First-principles data

[DFT (r2SCAN)] Na2MgCl4 (010) surface (Pbam), outermost layer Cl, subsurface Na: outer atoms move out from slab middle (Cl) = -0.08 Å